Relaxed structures from a DFT study of SiHI2 adsorbed on Si-terminated CoSi2(111) precovered with 3.4 acac per nm²

They can include metastable forms and reference structures, such as a clean host or a free molecule. Learned potentials proposed many of the starting structures, and made any amorphous part.

A slab (C25Co48H36I2O10Si97), relaxed in rev-vdW-DF2 with the first 72 atoms held:
218
Lattice="13.1029 0 0 -6.5515 11.3475 0 0 0 30" pbc="T T F"
Si 4.368 0 6
Si 10.919 0 6
Si 1.092 1.891 6
Si 7.643 1.891 6
Si -2.184 3.783 6
Si 4.368 3.783 6
Si 1.092 5.674 6
Si 7.643 5.674 6
Si -2.184 7.565 6
Si 4.368 7.565 6
Si -5.46 9.456 6
Si 1.092 9.456 6
Co 2.184 0 6.772
Co 8.735 0 6.772
Co -1.092 1.891 6.772
Co 5.46 1.891 6.772
Co 2.184 3.783 6.772
Co 8.735 3.783 6.772
Co -1.092 5.674 6.772
Co 5.459 5.674 6.772
Co -4.368 7.565 6.772
Co 2.184 7.565 6.772
Co -1.092 9.456 6.772
Co 5.459 9.456 6.772
Si 0 0 7.544
Si 6.551 0 7.544
Si 3.276 1.891 7.544
Si 9.827 1.891 7.544
Si 0 3.783 7.544
Si 6.551 3.783 7.544
Si -3.276 5.674 7.544
Si 3.276 5.674 7.544
Si 0 7.565 7.544
Si 6.551 7.565 7.544
Si -3.276 9.456 7.544
Si 3.276 9.456 7.544
Si 2.184 0 9.088
Si 8.735 0 9.088
Si -1.092 1.891 9.088
Si 5.46 1.891 9.088
Si 2.184 3.783 9.088
Si 8.735 3.783 9.088
Si -1.092 5.674 9.088
Si 5.459 5.674 9.088
Si -4.368 7.565 9.088
Si 2.184 7.565 9.088
Si -1.092 9.456 9.088
Si 5.459 9.456 9.088
Co 0 0 9.861
Co 6.551 0 9.861
Co 3.276 1.891 9.861
Co 9.827 1.891 9.861
Co 0 3.783 9.861
Co 6.551 3.783 9.861
Co -3.276 5.674 9.861
Co 3.276 5.674 9.861
Co 0 7.565 9.861
Co 6.551 7.565 9.861
Co -3.276 9.456 9.861
Co 3.276 9.456 9.861
Si 4.368 0 10.633
Si 10.919 0 10.633
Si 1.092 1.891 10.633
Si 7.643 1.891 10.633
Si -2.184 3.783 10.633
Si 4.368 3.783 10.633
Si 1.092 5.674 10.633
Si 7.643 5.674 10.633
Si -2.184 7.565 10.633
Si 4.368 7.565 10.633
Si -5.46 9.456 10.633
Si 1.092 9.456 10.633
Si 13.089 0.008 12.17
Si 3.27 1.886 12.172
Si 9.805 1.895 12.181
Si -0.007 3.8 12.179
Si 6.558 3.768 12.165
Si -3.266 5.674 12.171
Si 3.279 5.655 12.178
Si 0.01 7.558 12.176
Si 6.544 7.581 12.165
Si 3.277 9.448 12.178
Si -3.257 9.479 12.177
Si 0.013 11.333 12.181
Co 1.075 1.897 12.932
Co 7.642 5.674 12.918
Co -2.166 7.573 12.948
Co 1.099 9.438 12.942
Co -5.459 9.474 12.935
Co 4.358 11.346 12.928
Co 4.394 0.027 12.96
Co 7.611 1.882 12.98
Co 4.388 3.74 12.973
Co 10.914 3.783 12.971
Co 1.105 5.688 12.997
Co 4.364 7.557 12.958
Si 2.185 3.775 13.642
Si 5.463 5.662 13.593
Si -4.365 7.567 13.584
Si 2.189 0.013 13.65
Si 11.998 1.889 13.669
Si 8.721 3.785 13.662
Si -1.097 5.678 13.68
Si 2.188 7.583 13.741
Si -1.08 9.457 13.701
Si 5.455 9.467 13.691
Si 2.187 11.335 13.674
Si 5.471 1.881 13.809
Si 1.055 1.901 15.247
Si 7.623 5.703 15.242
Si 4.41 0.035 15.268
Si 10.916 0.03 15.265
Si 7.585 1.913 15.326
Si 4.431 3.686 15.29
Si 10.866 3.791 15.33
Si 1.062 5.715 15.33
Si -2.182 7.601 15.292
Si 4.372 7.626 15.263
Si -5.46 9.534 15.266
Si 1.116 9.465 15.259
Co 5.437 5.656 15.827
Co -4.384 7.611 15.819
Co 2.232 0.05 15.915
Co 8.746 0.037 15.944
Co 11.987 1.908 15.945
Co 2.192 3.8 15.906
Co 8.666 3.811 15.928
Co -1.13 5.681 15.953
Co -1.094 9.485 15.989
Co 5.458 9.503 15.982
Co 2.196 7.652 16.063
Co 5.474 1.896 16.344
Si 3.312 5.623 16.464
Si 6.563 7.619 16.562
Si 3.178 1.939 16.657
Si 0.059 3.759 16.717
Si 9.696 5.726 16.691
Si -0.004 7.573 16.741
Si -3.358 9.472 16.72
Si -6.456 11.341 16.735
Si 0.09 11.281 16.683
Si 9.709 1.961 16.771
Si 3.302 9.574 16.82
Si 6.575 3.885 16.891
O 3.034 6.692 17.845
H 11.33 0.7 17.91
H -1.93 4.317 17.908
H -2.034 7.797 17.936
O 6.547 6.852 18.109
Si 4.954 1.059 18.383
H -2.295 11.102 18.418
O 0.288 3.705 18.522
O 9.382 5.772 18.499
O 0.252 7.374 18.548
O -3.789 9.329 18.509
O -6.15 11.316 18.526
O 9.534 2.11 18.591
O 6.536 4.138 18.644
O 3.205 9.576 18.59
C 11.461 0.914 18.974
C -1.795 4.593 18.954
C -1.874 8.14 18.957
H 2.357 4.553 19.25
H 4.107 4.664 19.193
C 3.125 6.536 19.151
H 5.608 9.007 19.324
C 12.691 0.457 19.43
C -0.549 4.195 19.415
C -2.861 5.367 19.405
C 6.479 7.071 19.387
C -0.615 7.81 19.437
C -2.915 8.938 19.411
C 10.421 1.684 19.462
H 7.342 8.996 19.547
C 3.21 5.142 19.624
C 6.676 4.624 19.85
C 3.229 8.988 19.757
I 6.909 0.116 19.925
C 6.417 8.478 19.852
C 3.194 7.614 20.012
C 6.558 5.968 20.231
I 3.522 1.928 20.45
H 7.676 2.886 20.541
H 3.273 5.073 20.716
H 3.765 10.846 20.665
C 0.08 0.418 20.841
C -0.005 4.279 20.805
C -3.159 5.763 20.816
H -3.646 6.745 20.839
C -0.14 7.912 20.849
C -3.132 9.427 20.8
H -2.912 10.509 20.85
H 1.098 0.014 20.863
C 10.184 2.047 20.89
H 0.779 3.519 20.933
C 6.941 3.61 20.911
H 0.872 7.5 20.93
H 6.276 8.547 20.939
H 9.971 3.118 20.984
H 0.473 5.259 20.965
C 3.346 9.882 20.958
H 6.022 3.035 21.118
H 3.281 7.344 21.067
H -4.191 9.306 21.076
H -0.108 8.972 21.15
H 0.109 1.426 21.28
H 9.294 1.504 21.253
H 9.242 5.044 21.268
H 6.583 6.165 21.303
H -2.253 5.778 21.432
H 2.354 10.067 21.405
H 11.037 1.785 21.525
H -0.815 7.388 21.541
H -2.505 8.904 21.53
H 5.967 11.15 21.469
H -0.786 4.149 21.565
H 3.975 9.415 21.73
H 7.282 4.07 21.849

A slab (C25Co48H36I2O10Si97), relaxed in rev-vdW-DF2 with the first 72 atoms held:
218
Lattice="13.1029 0 0 -6.5515 11.3475 0 0 0 30" pbc="T T F"
Si 4.368 0 6
Si 10.919 0 6
Si 1.092 1.891 6
Si 7.643 1.891 6
Si -2.184 3.783 6
Si 4.368 3.783 6
Si 1.092 5.674 6
Si 7.643 5.674 6
Si -2.184 7.565 6
Si 4.368 7.565 6
Si -5.46 9.456 6
Si 1.092 9.456 6
Co 2.184 0 6.772
Co 8.735 0 6.772
Co -1.092 1.891 6.772
Co 5.46 1.891 6.772
Co 2.184 3.783 6.772
Co 8.735 3.783 6.772
Co -1.092 5.674 6.772
Co 5.459 5.674 6.772
Co -4.368 7.565 6.772
Co 2.184 7.565 6.772
Co -1.092 9.456 6.772
Co 5.459 9.456 6.772
Si 0 0 7.544
Si 6.551 0 7.544
Si 3.276 1.891 7.544
Si 9.827 1.891 7.544
Si 0 3.783 7.544
Si 6.551 3.783 7.544
Si -3.276 5.674 7.544
Si 3.276 5.674 7.544
Si 0 7.565 7.544
Si 6.551 7.565 7.544
Si -3.276 9.456 7.544
Si 3.276 9.456 7.544
Si 2.184 0 9.088
Si 8.735 0 9.088
Si -1.092 1.891 9.088
Si 5.46 1.891 9.088
Si 2.184 3.783 9.088
Si 8.735 3.783 9.088
Si -1.092 5.674 9.088
Si 5.459 5.674 9.088
Si -4.368 7.565 9.088
Si 2.184 7.565 9.088
Si -1.092 9.456 9.088
Si 5.459 9.456 9.088
Co 0 0 9.861
Co 6.551 0 9.861
Co 3.276 1.891 9.861
Co 9.827 1.891 9.861
Co 0 3.783 9.861
Co 6.551 3.783 9.861
Co -3.276 5.674 9.861
Co 3.276 5.674 9.861
Co 0 7.565 9.861
Co 6.551 7.565 9.861
Co -3.276 9.456 9.861
Co 3.276 9.456 9.861
Si 4.368 0 10.633
Si 10.919 0 10.633
Si 1.092 1.891 10.633
Si 7.643 1.891 10.633
Si -2.184 3.783 10.633
Si 4.368 3.783 10.633
Si 1.092 5.674 10.633
Si 7.643 5.674 10.633
Si -2.184 7.565 10.633
Si 4.368 7.565 10.633
Si -5.46 9.456 10.633
Si 1.092 9.456 10.633
Si -0.008 0.016 12.133
Si 3.302 1.904 12.144
Si 6.55 3.749 12.142
Si 0.003 3.804 12.14
Si 3.291 5.641 12.141
Si -3.26 5.688 12.133
Si 0.003 7.574 12.139
Si 6.569 7.589 12.129
Si -3.277 9.437 12.127
Si 3.279 9.486 12.138
Si 6.56 0.03 12.157
Si 9.787 1.9 12.156
Co -2.177 11.332 12.898
Co 10.912 0.04 13.027
Co 1.103 1.928 12.993
Co -2.189 3.811 13.017
Co 1.114 5.689 13.02
Co 7.67 5.7 12.989
Co -2.16 7.587 13.02
Co 4.389 7.587 12.976
Co -5.447 9.495 13.011
Co 1.101 9.497 13.011
Co 4.415 3.717 13.124
Co 7.587 1.9 13.165
Si 2.22 0.021 13.493
Si -1.097 1.911 13.534
Si 5.471 5.675 13.465
Si -4.357 7.579 13.534
Si 2.19 7.59 13.484
Si 5.456 9.47 13.537
Si 8.725 0.006 13.613
Si 2.204 3.783 13.57
Si 8.73 3.785 13.552
Si -1.089 5.677 13.564
Si -1.103 9.476 13.572
Si 5.396 1.741 13.785
Si 0.688 1.221 15.182
Si 7.248 5.006 15.212
Si 3.968 6.909 15.188
Si 0.694 8.8 15.248
Si 7.265 8.791 15.241
Si -2.462 10.881 15.22
Si 10.525 3.11 15.264
Si 0.671 4.982 15.266
Si -2.562 6.934 15.263
Si 3.991 10.656 15.284
Si 7.256 1.179 15.438
Si 4.027 3.031 15.416
Co 5.049 4.982 15.516
Co 1.753 6.882 15.548
Co 8.326 6.875 15.636
Co -4.711 10.674 15.584
Co 11.612 1.198 15.665
Co 1.797 3.094 15.697
Co 8.319 3.097 15.685
Co -1.522 4.993 15.7
Co -1.493 8.834 15.741
Co 5.071 8.752 15.657
Co 1.826 10.617 15.75
Co 5.174 1.236 16.322
Si 2.901 5.022 16.4
Si 6.134 6.845 16.535
Si 6.251 10.627 16.514
Si 9.43 1.23 16.622
Si -0.354 3.046 16.589
Si 9.341 5.017 16.593
Si -0.339 6.854 16.573
Si -3.724 8.801 16.579
Si 2.684 1.219 16.675
Si 6.202 3.249 16.686
Si 2.905 8.659 16.671
Si -0.325 10.574 16.752
H 10.745 3.502 17.824
H -2.386 7.066 17.803
O 3.097 5.795 17.935
H 4.301 10.981 17.869
O 6.005 4.061 18.216
O 6.049 6.812 18.25
Si 4.208 0.69 18.295
O 6.628 10.572 18.256
O 9.251 1.331 18.423
O -0.108 2.921 18.38
O 9.054 5.093 18.384
O -0.064 6.674 18.374
O -4.039 8.747 18.367
O 3.073 8.611 18.451
H -2.616 10.603 18.537
C 11.119 0.055 18.837
C -2.183 3.816 18.85
C -2.19 7.441 18.804
H 2.033 3.718 19.147
C 2.955 5.635 19.206
C -3.155 8.329 19.249
C 5.879 11.143 19.182
C 10.117 0.896 19.313
C -0.932 3.419 19.293
C 9.915 4.662 19.295
C -0.923 7.111 19.269
I 0.296 10.374 19.338
C 6.46 4.124 19.436
H 8.049 2.776 19.521
H 3.748 3.728 19.536
C 6.289 6.604 19.51
H 6.495 2.01 19.748
C 2.804 4.263 19.718
C 3.115 8.101 19.653
H 7.253 8.458 19.804
C 7.069 2.91 20.009
C 3.027 6.758 20.027
C 6.421 5.35 20.106
H 1.009 0.587 20.224
C 6.481 7.854 20.302
H 5.56 8.452 20.269
C 0.045 0.104 20.448
H 3.885 9.914 20.509
C -3.227 8.926 20.613
C 9.837 1.244 20.735
C -0.368 3.547 20.671
C 9.671 5.115 20.696
H 9.252 6.129 20.7
H 0.602 6.891 20.743
C -0.45 7.189 20.684
H -4.121 9.55 20.714
I 3.908 1.263 20.849
H 0.464 2.846 20.802
H 2.594 4.227 20.792
H 0.036 4.561 20.826
C 3.236 9.08 20.789
H -2.353 9.586 20.76
H 9.781 2.331 20.883
H 8.849 0.825 20.996
H 2.242 9.51 21.003
H 6.828 10.512 20.977
H 12.564 0.739 21.122
H 7.19 2.969 21.099
H 3.031 6.565 21.101
H -0.541 8.22 21.056
H 8.936 4.457 21.187
H 6.666 5.341 21.168
H -2.514 5.085 21.293
H -1.062 6.551 21.339
H 6.75 7.656 21.349
H 10.582 0.816 21.414
H -1.129 3.363 21.442
H -3.204 8.162 21.404
H 3.612 8.591 21.697

A slab (C25Co48H36I2O10Si97), relaxed in rev-vdW-DF2 with the first 72 atoms held:
218
Lattice="13.1029 0 0 -6.5515 11.3475 0 0 0 30" pbc="T T F"
Si 4.368 0 6
Si 10.919 0 6
Si 1.092 1.891 6
Si 7.643 1.891 6
Si -2.184 3.783 6
Si 4.368 3.783 6
Si 1.092 5.674 6
Si 7.643 5.674 6
Si -2.184 7.565 6
Si 4.368 7.565 6
Si -5.46 9.456 6
Si 1.092 9.456 6
Co 2.184 0 6.772
Co 8.735 0 6.772
Co -1.092 1.891 6.772
Co 5.46 1.891 6.772
Co 2.184 3.783 6.772
Co 8.735 3.783 6.772
Co -1.092 5.674 6.772
Co 5.459 5.674 6.772
Co -4.368 7.565 6.772
Co 2.184 7.565 6.772
Co -1.092 9.456 6.772
Co 5.459 9.456 6.772
Si 0 0 7.544
Si 6.551 0 7.544
Si 3.276 1.891 7.544
Si 9.827 1.891 7.544
Si 0 3.783 7.544
Si 6.551 3.783 7.544
Si -3.276 5.674 7.544
Si 3.276 5.674 7.544
Si 0 7.565 7.544
Si 6.551 7.565 7.544
Si -3.276 9.456 7.544
Si 3.276 9.456 7.544
Si 2.184 0 9.088
Si 8.735 0 9.088
Si -1.092 1.891 9.088
Si 5.46 1.891 9.088
Si 2.184 3.783 9.088
Si 8.735 3.783 9.088
Si -1.092 5.674 9.088
Si 5.459 5.674 9.088
Si -4.368 7.565 9.088
Si 2.184 7.565 9.088
Si -1.092 9.456 9.088
Si 5.459 9.456 9.088
Co 0 0 9.861
Co 6.551 0 9.861
Co 3.276 1.891 9.861
Co 9.827 1.891 9.861
Co 0 3.783 9.861
Co 6.551 3.783 9.861
Co -3.276 5.674 9.861
Co 3.276 5.674 9.861
Co 0 7.565 9.861
Co 6.551 7.565 9.861
Co -3.276 9.456 9.861
Co 3.276 9.456 9.861
Si 4.368 0 10.633
Si 10.919 0 10.633
Si 1.092 1.891 10.633
Si 7.643 1.891 10.633
Si -2.184 3.783 10.633
Si 4.368 3.783 10.633
Si 1.092 5.674 10.633
Si 7.643 5.674 10.633
Si -2.184 7.565 10.633
Si 4.368 7.565 10.633
Si -5.46 9.456 10.633
Si 1.092 9.456 10.633
Si 3.26 1.9 12.18
Si 9.849 1.875 12.182
Si -0.001 3.786 12.172
Si 6.539 3.782 12.173
Si 3.291 5.695 12.182
Si 9.835 5.657 12.176
Si -0.015 7.568 12.17
Si 6.554 7.559 12.181
Si -3.296 9.445 12.184
Si 3.301 9.472 12.178
Si -0.026 11.344 12.166
Si 6.553 11.342 12.176
Co 4.345 0.002 12.944
Co 7.63 1.882 12.908
Co 1.088 5.685 12.935
Co 7.643 5.669 12.928
Co 1.092 9.459 12.893
Co 1.061 1.896 12.952
Co -2.163 3.76 12.989
Co 4.366 3.791 12.961
Co -2.19 7.553 12.97
Co 4.392 7.597 12.964
Co 7.611 9.441 12.972
Co 4.405 11.341 13.008
Si 8.734 0.005 13.61
Si 8.73 3.77 13.617
Si 2.188 7.573 13.643
Si -4.392 11.345 13.645
Si 5.446 1.891 13.676
Si 2.172 3.791 13.65
Si -1.089 5.665 13.672
Si 5.46 5.677 13.709
Si 8.73 7.555 13.681
Si -1.094 9.46 13.667
Si -1.074 1.888 13.791
Si 5.474 9.46 13.822
Si 7.567 1.878 15.222
Si 7.641 5.652 15.243
Si 1.103 9.515 15.174
Si 4.383 0.012 15.292
Si 1.092 1.902 15.296
Si -2.159 3.76 15.31
Si 4.388 3.794 15.315
Si 1.121 5.706 15.252
Si -2.161 7.593 15.305
Si 4.419 7.597 15.271
Si -5.456 9.451 15.322
Si 4.459 11.337 15.32
Co 2.194 0.008 15.898
Co 8.789 0.029 15.866
Co 2.2 3.798 15.909
Co 8.718 3.751 15.875
Co -1.081 5.654 15.926
Co 2.227 7.619 15.908
Co -1.059 9.489 15.947
Co 5.436 1.89 15.965
Co 5.461 5.688 16.006
Co -4.334 7.551 15.96
Co -1.015 1.905 16.142
Co 5.498 9.467 16.299
Si 9.74 1.905 16.547
Si 0.071 7.654 16.554
Si 3.192 9.504 16.636
Si 9.812 5.565 16.682
Si 3.196 5.697 16.729
Si 6.643 7.486 16.679
Si 0.127 11.318 16.724
Si 0.127 0.02 16.838
Si 3.18 1.912 16.795
Si 6.618 3.749 16.762
Si 0.117 3.834 16.791
Si -3.255 9.547 16.756
H 4.764 0.517 17.945
O 10.898 1.769 17.898
H -2.858 7.543 17.854
H 4.515 4.041 17.963
O -0.071 6.705 18.006
Si 4.97 8.701 18.361
O -3.036 5.272 18.467
O 2.808 5.662 18.52
H 4.254 7.414 18.467
O 0.449 11.266 18.524
O 0.214 0.129 18.587
O 6.824 3.628 18.584
O 0.094 3.936 18.554
O -3.221 9.748 18.584
O 2.951 1.915 18.658
C -2.872 7.512 18.946
C 4.916 0.758 18.997
C 4.693 4.419 18.969
C 10.796 1.805 19.211
H 9.241 3.263 19.325
C 0.027 6.902 19.293
H -0.549 8.954 19.292
C 6.167 0.355 19.441
H 8.713 1.577 19.372
C 3.69 5.271 19.415
C -2.965 6.212 19.394
H 1.184 8.659 19.402
C 3.871 1.51 19.504
C 5.951 4.082 19.453
C -3.026 8.791 19.46
C -0.171 0.566 19.747
C 9.49 2.273 19.736
C 0.28 4.457 19.739
C 0.2 8.296 19.758
C 11.8 1.335 20.035
I 6.867 7.828 20.033
C 0.132 5.793 20.12
H 1.238 2.658 20.333
I 3.604 9.77 20.368
H -4.906 11.141 20.542
C 6.688 0.339 20.844
H 9.478 2.284 20.834
C 0.743 3.509 20.805
C -3.086 5.733 20.801
C 3.574 5.862 20.779
C 0.64 0.049 20.894
C 3.713 1.898 20.94
C 6.421 4.197 20.867
H -2.504 4.809 20.93
H 2.618 6.385 20.883
H 4.38 6.604 20.924
H 0.176 8.381 20.853
C -2.959 9.206 20.896
H 1.092 11.145 20.869
H 3.457 2.961 21.023
H 7.381 3.679 20.983
H 8.96 5.506 21.016
H -2.697 10.271 20.953
H 11.601 1.448 21.101
H 6.561 5.261 21.123
H 6.864 1.363 21.212
H 0.265 5.995 21.184
H 6.725 10.468 21.266
H 2.897 1.326 21.405
H -0.107 3.137 21.398
H -2.211 8.617 21.444
H -3.937 9.059 21.382
H 4.628 1.698 21.506
H 1.433 4.013 21.497
H -2.743 6.485 21.521
H -0.576 11.204 21.53
H 5.687 3.785 21.574
H 3.684 5.104 21.57
H 0.679 0.766 21.727

A slab (C25Co48H36I2O10Si97), relaxed in rev-vdW-DF2 with the first 72 atoms held:
218
Lattice="13.1029 0 0 -6.5515 11.3475 0 0 0 30" pbc="T T F"
Si 4.368 0 6
Si 10.919 0 6
Si 1.092 1.891 6
Si 7.643 1.891 6
Si -2.184 3.783 6
Si 4.368 3.783 6
Si 1.092 5.674 6
Si 7.643 5.674 6
Si -2.184 7.565 6
Si 4.368 7.565 6
Si -5.46 9.456 6
Si 1.092 9.456 6
Co 2.184 0 6.772
Co 8.735 0 6.772
Co -1.092 1.891 6.772
Co 5.46 1.891 6.772
Co 2.184 3.783 6.772
Co 8.735 3.783 6.772
Co -1.092 5.674 6.772
Co 5.459 5.674 6.772
Co -4.368 7.565 6.772
Co 2.184 7.565 6.772
Co -1.092 9.456 6.772
Co 5.459 9.456 6.772
Si 0 0 7.544
Si 6.551 0 7.544
Si 3.276 1.891 7.544
Si 9.827 1.891 7.544
Si 0 3.783 7.544
Si 6.551 3.783 7.544
Si -3.276 5.674 7.544
Si 3.276 5.674 7.544
Si 0 7.565 7.544
Si 6.551 7.565 7.544
Si -3.276 9.456 7.544
Si 3.276 9.456 7.544
Si 2.184 0 9.088
Si 8.735 0 9.088
Si -1.092 1.891 9.088
Si 5.46 1.891 9.088
Si 2.184 3.783 9.088
Si 8.735 3.783 9.088
Si -1.092 5.674 9.088
Si 5.459 5.674 9.088
Si -4.368 7.565 9.088
Si 2.184 7.565 9.088
Si -1.092 9.456 9.088
Si 5.459 9.456 9.088
Co 0 0 9.861
Co 6.551 0 9.861
Co 3.276 1.891 9.861
Co 9.827 1.891 9.861
Co 0 3.783 9.861
Co 6.551 3.783 9.861
Co -3.276 5.674 9.861
Co 3.276 5.674 9.861
Co 0 7.565 9.861
Co 6.551 7.565 9.861
Co -3.276 9.456 9.861
Co 3.276 9.456 9.861
Si 4.368 0 10.633
Si 10.919 0 10.633
Si 1.092 1.891 10.633
Si 7.643 1.891 10.633
Si -2.184 3.783 10.633
Si 4.368 3.783 10.633
Si 1.092 5.674 10.633
Si 7.643 5.674 10.633
Si -2.184 7.565 10.633
Si 4.368 7.565 10.633
Si -5.46 9.456 10.633
Si 1.092 9.456 10.633
Si 6.547 0.034 12.138
Si -0.005 3.768 12.147
Si 3.282 5.686 12.133
Si 0.025 7.594 12.126
Si 6.557 7.556 12.144
Si -3.275 9.488 12.135
Si 3.276 9.45 12.134
Si -0.011 0.022 12.15
Si 3.231 1.914 12.151
Si 9.857 1.905 12.161
Si 6.571 3.812 12.155
Si -3.242 5.625 12.152
Co 4.367 11.331 12.928
Co 4.349 0.06 13.016
Co 7.67 1.927 12.986
Co 4.362 3.824 12.978
Co 1.115 5.715 12.993
Co 7.695 5.672 13.037
Co -2.141 7.593 12.971
Co 4.385 7.575 12.966
Co -5.466 9.485 12.995
Co 1.111 9.521 12.982
Co 1.028 1.915 13.114
Co -2.125 3.713 13.175
Si 5.469 1.933 13.513
Si -1.072 5.676 13.501
Si -4.336 7.582 13.46
Si 2.196 7.598 13.53
Si -1.089 9.493 13.501
Si 2.157 0.015 13.58
Si 8.766 0.029 13.574
Si 2.186 3.795 13.562
Si 8.765 3.755 13.645
Si 5.47 5.685 13.577
Si 5.42 9.464 13.595
Si 11.944 1.736 13.795
Si 0.779 5.091 15.231
Si -2.505 6.902 15.197
Si 7.288 8.809 15.166
Si 0.732 8.917 15.207
Si 7.275 1.322 15.252
Si 4.034 3.251 15.264
Si 7.276 5.015 15.296
Si 4.016 7.041 15.274
Si -2.556 10.716 15.251
Si 4.109 10.924 15.262
Si 0.763 1.29 15.361
Si 10.592 3.063 15.475
Co 8.402 6.881 15.537
Co 5.062 1.29 15.624
Co -1.415 4.973 15.597
Co -1.454 8.798 15.606
Co 1.846 3.185 15.749
Co 1.762 6.997 15.66
Co -4.752 10.674 15.735
Co 1.828 10.789 15.732
Co 8.391 3.135 15.843
Co 5.097 5.15 15.759
Co 5.06 8.906 15.813
Co 11.759 1.237 16.419
Si 9.494 5.077 16.515
Si -3.637 8.751 16.471
Si -0.456 10.752 16.52
Si 2.962 1.17 16.635
Si 6.117 3.202 16.587
Si -0.273 3.285 16.614
Si 2.893 5.208 16.594
Si -0.433 6.908 16.589
Si 6.345 7.018 16.582
Si 2.853 8.866 16.553
Si 6.343 10.61 16.74
Si 9.446 1.185 16.829
H 3.158 3.23 17.75
H 0.695 9.141 17.773
O 5.65 9.352 17.756
H 7.304 1.624 17.932
O -3.071 5.411 18.115
O -3.485 8.632 18.145
O -0.583 6.787 18.328
C 6.325 8.068 18.282
O 2.994 8.762 18.337
O -0.884 10.851 18.288
O 3.154 0.973 18.429
O 5.792 3.433 18.358
O 2.801 5.461 18.394
Si -0.556 1.32 18.508
H 0.918 1.245 18.634
H 4.414 7.04 18.648
O 9.498 1.005 18.68
C 3.054 3.228 18.836
C 0.864 9.474 18.795
C 7.418 1.936 18.969
C -4.367 8.818 19.148
H 7.684 5.609 19.178
C 5.316 7.351 19.175
C 7.42 8.521 19.192
C 2.136 9.162 19.239
C -0.116 10.356 19.226
C 3.024 1.938 19.322
C 6.483 2.892 19.332
C 2.889 4.516 19.306
C -3.315 5.86 19.308
C 8.625 1.522 19.512
H 5.807 6.443 19.561
C -0.992 6.753 19.559
I -0.74 3.545 19.843
C 8.487 5.488 19.92
C -2.292 6.471 20.013
H 5.045 7.989 20.031
H -3.205 10.367 19.965
H 8.541 4.416 20.174
H 1.042 6.952 20.175
H 7 8.77 20.171
C -3.69 9.45 20.327
H 5.574 0.398 20.584
C 0.044 7.034 20.612
C 2.647 9.235 20.631
C -0.399 10.817 20.619
C 2.797 1.533 20.736
C 6.141 3.389 20.7
H 5.83 4.441 20.653
C 2.827 4.966 20.728
H -2.9 8.79 20.715
H 3.499 9.933 20.685
H 1.862 0.951 20.807
H 3.05 6.039 20.789
H 8.257 6.071 20.821
I 5.768 11.28 20.782
C 9.062 1.663 20.929
H 3.044 8.25 20.922
H 9.686 2.568 21.041
H -0.08 8.047 21.023
H 3.604 0.882 21.102
H 5.29 2.805 21.089
H 1.818 4.787 21.134
H -2.461 6.623 21.08
H -4.396 9.697 21.129
H 9.724 0.829 21.199
H -0.991 10.057 21.156
H 0.521 10.989 21.188
H 2.706 2.405 21.393
H 6.969 3.284 21.408
H 3.541 4.417 21.354
H -0.059 6.324 21.446
H 1.872 9.517 21.35
H 8.216 1.715 21.623
